An O atom (bonded to 2 In, 1 Ga and 1 Zn at 1.90 to 2.31 Å) in amorphous InGaZnO4 of low density (4.75 g/cm³) (defect-free, quenched sample 4) was studied in r2SCAN with semicore states (remark: such values missed their lab check; a learned potential made the glass), where its ¹⁷O QCC (C_Q) equals 2.90 MHz.
Within HSE06 on r2SCAN geometries, an O atom (bonded to 4 In at 2.13 to 2.45 Å) in amorphous 3:1:2 indium-gallium-zinc oxide (pristine, quenched model 1) (remark: such values missed their lab check; a learned potential made the glass) is found to have a ¹⁷O QCC (C_Q) of 3.11 MHz.
An O atom (of a hydroxyl; neighbours Zn at 2.11 Å (which has 4 O), In at 2.28 Å (5 O), In at 2.48 Å (5 O); H at 0.982 Å; 0.98 Å from the defect) at interstitial H (charge +1; as a hydroxyl; nearest metals In at 2.5 Å, Zn at 2.7 Å, In at 2.8 Å, Ga at 2.9 Å and In at 3.1 Å) in amorphous 2:1:2 indium-gallium-zinc oxide was studied in HSE06 on r2SCAN geometries (remark: such values missed their lab check; a learned potential made the glass), where its ¹⁷O QCC (C_Q) equals -4.82 MHz and its EFG asymmetry parameter η equals 0.56.
An O atom (bonded to 3 In and 1 Ga at 1.95 to 2.48 Å) in amorphous 2:2:1 indium-gallium-zinc oxide (pristine, quenched model 7) was studied in r2SCAN with semicore states (remark: such values missed their lab check; a learned potential made the glass), where its ¹⁷O QCC (C_Q) equals 3.43 MHz.
An O atom (bonded to 3 Ga at 1.82 to 1.95 Å) in amorphous Ga2O3 (defect-free, quenched sample 3) was studied in HSE06 on r2SCAN geometries (remark: such values missed their lab check; a learned potential made the glass), where its ¹⁷O QCC (C_Q) equals 3.48 MHz.
An O atom (bonded to 4 In; 2.66 Å from the defect) at an O vacancy holding one H (charge -1; as H on metal; the missing O was bonded to 3 In; nearest metals In at 1.8 Å, In at 2.0 Å, In at 2.5 Å, Zn at 2.6 Å and In at 3.6 Å) in amorphous 3:1:1 indium-gallium-zinc oxide was studied in HSE06 on r2SCAN geometries (remark: such values missed their lab check; a learned potential made the glass; metals trap two of the electrons, and in HSE06 such forms are almost never as stable as charge +1), where its ¹⁷O QCC (C_Q) equals -2.19 MHz.
An O atom (bonded to 4 In at 2.10 to 2.43 Å) in amorphous indium gallium oxide with an atomic In:Ga ratio of 3:1 (pristine, quenched model 1) was studied in r²SCAN (remark: such values missed their lab check; a learned potential made the glass; the sign means little, as η is near 1), where its ¹⁷O QCC (C_Q) equals 3.04 MHz and its EFG asymmetry parameter η equals 0.90.
An O atom (bonded to 2 Ga and 1 Zn; to 1 Ga and 2 Zn without the defect; 2.66 Å from the defect) at an O vacancy holding one H (charge -1; as H on metal; the missing O was bonded to 2 In and 2 Zn; nearest metals In at 1.7 Å, Zn at 1.9 Å, Zn at 2.0 Å, Zn at 2.6 Å and Zn at 3.3 Å) in amorphous 1:1:2 indium-gallium-zinc oxide was studied in r²SCAN (remark: such values missed their lab check; a learned potential made the glass; it may ionize in a larger cell; metals trap two of the electrons, and in HSE06 such forms are almost never as stable as charge +1; includes a lasting rearrangement of the glass; the sign means little, as η is near 1), where its ¹⁷O QCC (C_Q) equals 4.42 MHz and its EFG asymmetry parameter η equals 0.92.
An O atom (bonded to 1 Ga and 3 Zn; 3.80 Å from the defect) at interstitial H (charge +1; as a hydroxyl; nearest metals Zn at 2.4 Å, Zn at 2.5 Å, Zn at 2.6 Å, Zn at 2.8 Å and Zn at 2.9 Å) in amorphous 1:3:6 indium-gallium-zinc oxide was studied in HSE06 on r2SCAN geometries (remark: such values missed their lab check; a learned potential made the glass; includes a lasting rearrangement of the glass; the sign means little, as η is near 1), where its ¹⁷O QCC (C_Q) equals 1.91 MHz.
An O atom (bonded to 1 Ga and 2 Zn; 3.19 Å from the defect) at interstitial H (charge +1; as a hydroxyl; nearest metals Ga at 2.4 Å, Zn at 2.5 Å, Zn at 2.6 Å, Zn at 3.1 Å and Ga at 3.2 Å) in amorphous 5:1:3 indium-gallium-zinc oxide was studied in LAK on r2SCAN geometries (remark: such values missed their lab check; a learned potential made the glass; includes a lasting rearrangement of the glass), where its ¹⁷O QCC (C_Q) equals 4.56 MHz.
An O atom (bonded to 3 In; 3.00 Å from the defect) at an O vacancy (charge 0; the missing O was bonded to 4 In; nearest metals In at 2.0 Å, In at 2.0 Å, In at 2.4 Å, In at 2.7 Å and In at 4.0 Å) in a-In₂O₃ was studied in HSE06 on r2SCAN geometries (remark: such values missed their lab check; a learned potential made the glass; it may ionize in a larger cell), where its ¹⁷O QCC (C_Q) equals 6.40 MHz.
Within LAK on r2SCAN geometries, an O atom (bonded to 2 In and 2 Zn at 1.91 to 2.18 Å) in amorphous 1:3:2 indium-gallium-zinc oxide (pristine, quenched model 4) (remark: such values missed their lab check; a learned potential made the glass) is found to have a ¹⁷O QCC (C_Q) of 3.28 MHz.